Simulation summary

Within transition-state theory on optB88-vdW//r²SCAN+rVV10, the reaction Ru(tmm)(CO)3 → Ru(tmm)(CO)2* + CO* (Ru(tmm)(CO)3 = tricarbonyl(trimethylenemethane)ruthenium) at a full inhibitor layer of acetylacetone (enol) (bound by Hacac → C5H7O2* + ½ H2; 3.4 per nm²) on clean TiN(100) (1.78 nm² cell, gas at 10 Pa) (remark: not checked against measurements; from a constrained structure, not a true saddle; with estimated vibrations) is found to have a log10 of the reactive sticking probability at 250 °C of -33.6.